Formula, Case, Theory, Remark, "log10 hopping rate [s⁻¹], easiest (lowest-Ea) H hop among metals, charge +1, 100 °C", "log10 hopping rate [s⁻¹], easiest (lowest-Ea) H hop among metals, charge +1, 250 °C", "log10 hopping rate [s⁻¹], easiest (lowest-Ea) H hop among metals, charge +1, 400 °C"
H_O (one H on an O site) in amorphous In-Ga-Mg oxide with In:Ga:Mg = 1:1:1, mean over sites, HISS + transition-state theory with r²SCAN prefactors, a learned potential made the glass; not checked against measurements, -11.1, -4.1, -0.1